Computed values

crystal	symmetry	case	method	remark	result
MgCd<sub>3</sub>Se<sub>4</sub>	P-43m, No. 215	-	DFT-PBEsol	-	E<sub>f</sub> -0.72 eV per atom
Hf4C2AsTe	P-6m2	P substituting for C, 1 in 8	vdW-DF-cx	-	N(E) within ~0.4 eV of E<sub>F</sub> 0.289 states/eV per atom
Rh<sub>3</sub>IrGe<sub>4</sub>	Pm, No. 6	Ge<sub>Ir</sub><sup>×</sup>, 32-atom simulation cell	DFT-HSE06	-	N(E) within ~0.4 eV of E<sub>F</sub> 0.187 states/eV per atom
Hf<sub>2</sub>ZrTiSe<sub>8</sub>	-	S<sub>Se</sub> (site 2 of 4) in a sheet, site fraction 1/16	SevenNet-l3i5 (machine-learned potential)	-	ΔE<sub>sub</sub> -0.30 eV
Pb<sub>2</sub>CdSeTe<sub>2</sub>(110)	C2/m, No. 12	8.3 Å thin film	DFT-PBEsol	-	CBM depth below vacuum 3.64 eV
Ti2Mn4Al3	P-3m1	neutral Ti vacancy, 36-atom cell, from the pure elements	PET-OMat-S (machine-learned potential)	-	defect formation energy 2.80 eV
MoCo<sub>3</sub>Si<sub>5</sub>(11-20)	P3m1, No. 156	7.5 Å thin film	r2SCAN+rVV10	doubtful: the k-mesh, or the interpolation on it, may be too coarse	workfunction 4.93 eV
Na<sub>5</sub>AuBrCl<sub>3</sub>	Cm, No. 8	-	DFT-PBEsol	doubtful	m<sub>e</sub>* 0.57 m₀
NbRhPtPd	I-4m2, No. 119	V<sub>Rh</sub><sup>×</sup>, 32-atom cell, μ<sub>i</sub> = μ<sub>i</sub>(pure element)	PET-OMat-S (machine-learned potential)	-	defect formation energy 1.96 eV
LuInO<sub>3</sub>(100)	Pnma, No. 62	11.4 Å thin film	DFT-HSE06	-	calculated E<sub>gap</sub> 3.23 eV
Fe2CoPd9	P4/mmm	Ni substituting for Co, 1 in 4	r2SCAN+rVV10	-	ΔE<sub>sub</sub> -0.15 eV
LaIrCu	C2/m, No. 12	-	optPBE-vdW	-	N(E) within ~0.4 eV of E<sub>F</sub> 0.548 states/eV per atom
SrMgRh<sub>2</sub>Ge<sub>2</sub>	P4mm, No. 99	As<sub>Ge</sub> (site 1 of 2), site fraction 1/8	MACE-MPA-0 (machine-learned potential)	-	ΔE<sub>sub</sub> -0.12 eV
BaSr<sub>2</sub>Au<sub>6</sub>(10-10)	P6/mmm, No. 191	7.1 Å thin film	N12	doubtful	N(E) within ~0.2 eV of E<sub>F</sub> 0.275 states/eV per atom
BaPtPdIn<sub>2</sub>	P4/nmm, No. 129	-	PET-MAD-S 1.6 (machine-learned potential)	-	E<sub>f</sub> -0.77 eV per atom
Sn<sub>4</sub>PtS<sub>8</sub>Se<sub>2</sub>	P3m1, No. 156	Sb<sub>Sn</sub> (site 2 of 4), Sb doping level: 8.33%	HSE06+D3(BJ)	-	calculated electronic gap between occupied and empty levels 0.000 eV
Sr<sub>2</sub>MgAu<sub>4</sub>Ge<sub>3</sub>	P-4m2, No. 115	Ag<sub>Au</sub> (site 1 of 3), site fraction 1/16	DFT-r2SCAN	-	ΔE<sub>sub</sub> 0.34 eV
CrMn<sub>2</sub>C(110)	Cmcm, No. 63	12.6 Å thin film	DFT-r2SCAN	doubtful	magnetic moment 1.02 μ_B/atom
dhcp FeH	-	Co<sub>Fe</sub> (site 1 of 2), Co doping level: 25%	DFT-r2SCAN	-	N(E) within ~0.4 eV of E<sub>F</sub> 0.387 states/eV per atom; spin polarization near the Fermi level -55.05 %; net spin magnetisation per cell 8.913 μB; maximum atom-resolved spin moment 2.641 μB
Sc<sub>4</sub>FeAl<sub>3</sub>(110)	P4/mmm, No. 123	11.3 Å thin film	DFT (LDA)	doubtful: it includes the strain energy of another functional's geometry	surface energy per unit area 1.75 J/m²
PtSn<sub>4</sub>	Ccce, No. 68	-	LAK	doubtful	N(E) within ~0.4 eV of E<sub>F</sub> 0.317 states/eV per atom
BaGaSnH	P3m1, No. 156	Sb<sub>Sn</sub>, site fraction 1/9	DFT-r2SCAN	-	lattice parameter along the a axis 4.587 Å; c 5.338 Å; mean dopant-site bond length (CN = 3) 2.778 Å; change in cell volume per atom 0.310 %
NbRu<sub>3</sub>Co<sub>2</sub>Al<sub>4</sub>	P4mm, No. 99	V<sub>Ru</sub><sup>×</sup> (next to 8 Al, 2 Co and 4 Ru), 40-atom cell, μ<sub>i</sub> = μ<sub>i</sub>(pure element)	rMS-RPBEl	doubtful: it includes the strain energy of another functional's geometry	defect formation energy 1.82 eV
FeCo3B4	Cm	-	DFT (LDA)	doubtful: it includes the strain energy of another functional's geometry	energy relative to the composition-weighted average of FeB and CoB in their Cmcm forms 1.559 meV per atom